Calculated properties

formula & system & method & remark & electric quadrupole coupling constant C_Q of the O-17 nucleus [MHz] & η_Q \\
\hline
underdense amorphous InGaZnO4 of density 5.24 g/cm³ & O atom (neighbours Zn at 2.08 Å (which has 4 O), In at 2.16 Å (5 O), In at 2.17 Å (3 O), In at 2.28 Å (6 O); 3.81 Å from the defect) at an O vacancy holding one H (charge -1; as H on metal; the missing O was bonded to 2 In, 1 Ga and 1 Zn; nearest metals Zn at 1.8 Å, Ga at 1.9 Å, In at 2.0 Å, In at 2.6 Å and In at 3.8 Å) & DFT (r2SCAN) & such values missed their lab check; a learned potential made the glass; it may ionize in a larger cell; metals trap two of the electrons, and in HSE06 such forms are almost never as stable as charge +1 & -2.61 & 0.81 \\